sodium titanium nitride Na₂TiN₂ [#164]; DFT (PBEsol); formation energy -0.7 eV per atom
Sr-Ca-Au-In compound SrCaAu₂In₂ [#164]; OFR2; formation energy -0.7 eV per atom
Ni-Ag-Cu-Sn compound NiAg₂CuSn₄ [#12]; AM05 (remark: doubtful: it includes the strain energy of another functional's geometry); formation energy -0.1 eV per atom
scandium indium germanide Sc₄In₃Ge [#25]; MACE-MPA-0 (machine-learned potential); formation energy -0.4 eV per atom
silver gold gallium oxide AgAu₃Ga₄O₈ [#166]; DFT (PBEsol); formation energy -1.3 eV per atom
zirconium molybdenum nickel germanide ZrMoNi₂Ge₄ [#99]; SevenNet-l3i5 (machine-learned potential) (remark: doubtful: it relaxed to a cell whose proportions differ from the given one's by over 8%); formation energy -0.4 eV per atom
BaSb₇O₉ [#123]; DFT (r2SCAN); formation energy -1.0 eV per atom
barium calcium ruthenium sulfide Ba₂CaRuS₆ [#87]; DFT (r2SCAN); formation energy -1.4 eV per atom
lead zinc sulfide PbZn₅S₆ [#156]; DFT (LDA) (remark: doubtful: it includes the strain energy of another functional's geometry); formation energy -0.8 eV per atom
lanthanum manganese rhodium boride La₂Mn₄RhB₄ [#69]; DFT (r2SCAN); formation energy -0.3 eV per atom
zinc lutetium aluminum telluride ZnLuAlTe₄ [#82]; AM05 (remark: doubtful: it includes the strain energy of another functional's geometry); formation energy -0.5 eV per atom
copper indium telluride CuInTe₂ [#31]; SCAN; formation energy -0.3 eV per atom; vs measured: CuInTe2 (I-42d): formation enthalpy -107.1 kJ/mol